DFT results

formula, symmetry, case, method, remark, result
Si, -, "pair made of a substitutional Ag dopant and a H interstitial defect, Cs-symmetric defect, net charge -1", r2SCAN meta-GGA, -, "bond length H-Si (at the defect, 64-site cell, one k-point) 1.533 Å; net spin moment 1 μB"
α-quartz SiO2, P3221, "Hf on Si's site next to interstitial H, charge -1, C1 symmetry", PBEsol at r2SCAN's lattice, -, "bond length H-Si (at the defect, 72-site cell, one k-point) 1.719 Å"
4H-SiC, -, "pair made of a missing C atom and a H interstitial defect, 4H polytype, charge state +1, point group Cs", PBEsol at r2SCAN's lattice, may depend on the cell's size and k-points, bond length H-Si (the shortest at the defect) 1.581 Å